| Crystal | Symmetry | Functional | Result |
|---|---|---|---|
| calcium phosphide CaP5 | P2_1/m | r²SCAN | shortest P–P bond length 2.13 Å; NN Ca–P separation 2.92 Å |
| lanthanum magnesium indium germanide LaMgInGe2 | P3m1 | HSE06 | calculated SOC-corrected band gap 0.00 eV |
| strontium gold silicide Sr2AuSi2 | C2/m | r²SCAN | position of the reflectivity dip 680 nm; minimum reflectance of the dip 36 % |
| MgH2F6 | C2/c | r²SCAN | avg. Bader charge (Mg) 1.81 e; avg. Bader charge (H) 0.76 e; avg. Bader charge (F) -0.55 e |
| Ta6NbPd intermetallic | Cmmm | r²SCAN | density of states at the Fermi level with spin-orbit coupling 0.82 per eV per atom |
| V3RhIr2 intermetallic | P4/mmm | r²SCAN | ħω_p 5.97 eV; root mean square (RMS) electron velocity on the Fermi surface 4.66 ×10⁵ m/s; ρλ 6.95 ×10⁻¹⁶ Ω m²; minimum plasma frequency 5.10 eV; highest plasma frequency ωp in any direction 6.36 eV; figure of merit ρλ along the optimal transport axis 6.04 ×10⁻¹⁶ Ω m² |
| C4H4CdN4O6 | P21/c | r²SCAN+rVV10 | mh* at 24° from [101] 41 m_e |
| C16H18CuN4O12 | P-1 | r²SCAN+rVV10 | avg. Bader charge (N) -1.36 e; avg. Bader charge (H) 0.39 e; avg. Bader charge (Cu) 1.26 e; avg. Bader charge (C) 0.76 e; avg. Bader charge (O) -1.24 e |
| Ca2PbAlF9 | P-1 | r²SCAN+rVV10 | electric field gradient Vzz at Pb -15.4 ×10²¹ V/m²; quadrupole asymmetry parameter for lead 0.10; electric field gradient Vzz at Al 0.56 ×10²¹ V/m²; quadrupole asymmetry parameter for aluminum 0.42; magnitude of the Al quadrupole coupling constant 2.00 MHz; Al NQR frequency ν_NQR (highest line) 0.580 MHz |
| Li2Dy2HfS6 | C2/m | r²SCAN | heat of formation -2.0 eV per atom |
| BaPt3Si | P4mm | r²SCAN | bulk modulus B0 127 GPa |
| calcium rhodium oxide Ca2Rh3O8 | C2/m | r²SCAN shifted to the HSE06 gap | long-wavelength index of refraction 2.92; optical permittivity ε_opt 8.50; refractive index n (λ = 589 nm) 2.02; Δn(λ → ∞) 1.110; birefringence at 589 nm 0.610; direct absorption edge (α = 1 μm⁻¹) 1.58 eV |
| Nb3PdCu | I4mm | r²SCAN | Nb 4d PDOS per atom integrated over occupied states 4.2; DOS-weighted average of E − EF over occupied Nb 4d states -2.02 eV; Pd 4d PDOS per atom integrated over occupied states 9.2; DOS-weighted average of E − EF over occupied Pd 4d states -3.54 eV; Cu 3d PDOS per atom integrated over occupied states 9.7; DOS-weighted average of E − EF over occupied Cu 3d states -3.11 eV |
| C5H9CdClN2S3 | P-1 | r²SCAN+rVV10 | convex hull distance ΔE_hull 226 meV atom⁻¹; cohesive energy Ec 4.03 eV per atom; volumetric mass density 2.06 g cm⁻³ |
| Mg3Pd2Ga2 intermetallic | R-3m | r²SCAN | lightness (L*) 81; a* (CIELAB colour) 5; b* (CIELAB color) 3; CIELAB chroma C* 6 |
| AgMnF4·4H2O | P2_1/m | r²SCAN+U+rVV10 | site-projected magnetic moment of Mn 3.37 μB |